Simulation summary

- Pb3HgSe2Te2 in R3m, No. 160: PET-MAD-S 1.6 (machine-learned potential) (remark: doubtful: the cell is unstable against strain in DFT) elastic modulus C11 40.61 GPa, elastic modulus C12 55.23 GPa, elastic modulus C13 33.76 GPa, elastic modulus C33 61.97 GPa, elastic modulus C44 -11.65 GPa
- LiFeHf2O6 (lithium iron hafnium oxide) in R3, No. 146: DFT-r2SCAN (remark: doubtful) effective mass of electrons 4.85 m₀
- Ga3NPSb in P3m1, No. 156: PET-OMat-S (machine-learned potential) (remark: without LO-TO splitting) top zone-centre optical mode 516 cm⁻¹
- LiSr2CuO4 (lithium strontium copper oxide) in P4/mmm, No. 123: SevenNet-l3i5 (machine-learned potential) atomic volume 13.5 Å3/atom
- TiPtGe in P63/mmc: SCAN+rVV10 (remark: doubtful) average DOS within approximately ±0.2 eV of the Fermi level 0.622 states/eV per atom
- Ag2AsS3 in Imm2, No. 44, -3% biaxial strain in the (100) plane: DFT-HSE06 (remark: doubtful: it relaxed to a cell whose proportions differ from the given one's by over 8%; without LO-TO splitting) top zone-centre optical mode 404 cm⁻¹
- Cs5AuO2S in P4/mmm, No. 123: evGW0@PBEsol calculated electronic band gap 2.51 eV
- ZnCdTe2 in Cm: DFT-PBEsol enthalpy of formation -0.38 eV atom⁻¹